PBEsol+DMFT run on NbSrO₃ (Imma) finished: theoretical band-gap energy = 0.00 eV
r²SCAN+SOC run on TiNb2RuN4 (P-3m1) finished: theoretical band-gap energy = 0.00 eV
sX-LDA run on TiBaN₂ (P4/nmm) finished: theoretical band-gap energy = 1.50 eV
HSE06+D3(BJ) run on Te₂As₂S (R-3m), P = 1 GPa finished: theoretical band-gap energy = 0.81 eV
rVV10 run on Sn₃TaS₅Se₃ (Pm), with the lattice vectors of VSn₃S₅Se₃ finished: theoretical band-gap energy = 0.00 eV
optB88-vdW run on WSeTe (P-3m1) finished: theoretical band-gap energy = 0.00 eV
HISS run on Zr₄B₂TeSe (P-6m2) finished: theoretical band-gap energy = 0.00 eV
r²SCAN+SOC run on Mg6S5Se (P-3m1) finished: theoretical band-gap energy = 2.53 eV
r²SCAN+rVV10 run on TiPt2S2Se4 (P3m1), on the lattice of HfPt2S2Se4 (remark: doubtful: the gap is so narrow that the bands may be crossed or inverted) finished: theoretical band-gap energy = 0.14 eV
r2SCAN meta-GGA run on MgZnCdSe2Te (Cm) finished: theoretical band-gap energy = 1.11 eV
PBEsol+SOC run on β-Zn2P2O7 (C2/m) finished: theoretical band-gap energy = 3.80 eV
r²SCANh run on GaPTe₃Se (P1) finished: theoretical band-gap energy = 1.18 eV